Calculated properties

GGA-PBEsol gives BiAg2NaBr6 (No. 146) a single-crystal elastic constant C44 of 6.34 GPa, a Poisson's ratio (Hill) of 0.404, a longitudinal wave velocity of the polycrystalline aggregate of 2.606 km/s, a polycrystalline shear wave velocity of 1.044 km/s and a Debye temperature Θ_D from the average sound velocity of 114.5 K.

PET-OMAD-S (machine-learned potential) predicts that RhCaGe3 (No. 107) has a single-crystal elastic constant C44 of 25.80 GPa, a Poisson's ratio (Hill) of 0.394, a longitudinal wave velocity of the polycrystalline aggregate of 4.279 km/s, a polycrystalline shear wave velocity of 1.793 km/s and a Debye temperature Θ_D from the average sound velocity of 226.6 K.

PET-OMAD-S (machine-learned potential) predicts that NiRhMo2 (No. 123) has a single-crystal elastic constant C44 of 154.8 GPa, a Poisson's ratio (Hill) of 0.295, a longitudinal wave velocity of the polycrystalline aggregate of 6.111 km/s, a polycrystalline shear wave velocity of 3.296 km/s and a Debye temperature Θ_D from the average sound velocity of 459.7 K.

GGA-PBEsol gives GaHg2CuS4 (No. 121) a single-crystal elastic constant C44 of 31.84 GPa, a Poisson's ratio (Hill) of 0.353, a longitudinal wave velocity of the polycrystalline aggregate of 4.013 km/s, a polycrystalline shear wave velocity of 1.914 km/s and a Debye temperature Θ_D from the average sound velocity of 230.3 K.

GFN1-xTB (tight binding) gives Al3Ga2P3As2 (No. 160) a single-crystal elastic constant C44 of 29.47 GPa, a Poisson's ratio (Hill) of 0.276, a theoretical Vickers hardness (H_v, empirical model) of 5.163 GPa, a longitudinal wave velocity of the polycrystalline aggregate of 5.630 km/s, a polycrystalline shear wave velocity of 3.132 km/s and a Debye temperature Θ_D from the average sound velocity of 370.2 K.

PET-OMat-S (machine-learned potential) gives KLaIn2Br6 (R3) a single-crystal elastic constant C44 of 4.01 GPa, a Poisson's ratio (Hill) of 0.370, a longitudinal wave velocity of the polycrystalline aggregate of 2.082 km/s, a polycrystalline shear wave velocity of 0.944 km/s and a Debye temperature Θ_D from the average sound velocity of 91.29 K.

GGA-PBEsol gives GaInCuAuSe4 (No. 82) a single-crystal elastic constant C44 of 24.96 GPa, a highest Γ-point phonon frequency of the simulation cell of 237.3 cm⁻¹, a Poisson's ratio (Hill) of 0.359, a longitudinal wave velocity of the polycrystalline aggregate of 3.751 km/s, a polycrystalline shear wave velocity of 1.759 km/s and a Debye temperature Θ_D from the average sound velocity of 204.1 K.

PET-OMAD-S+D3(BJ) (machine-learned potential) gives Zn2GeSiP4 (No. 82) a single-crystal elastic constant C44 of 66.50 GPa, a Poisson's ratio (Hill) of 0.266, a longitudinal wave velocity of the polycrystalline aggregate of 6.337 km/s, a polycrystalline shear wave velocity of 3.578 km/s and a Debye temperature Θ_D from the average sound velocity of 446.7 K.